{"compound": "monoclinic InSrF₅", "space_group": "C2/c", "method": "r²SCAN", "average partial charge on strontium by Bader partitioning [e]": 1.75, "average partial charge on indium by Bader partitioning [e]": 2.22, "average partial charge on fluorine by Bader partitioning [e]": -0.79}
{"compound": "monoclinic BaSiAs₂O₈", "space_group": "C2/m", "method": "r²SCAN", "E_form [eV/atom]": -2.15}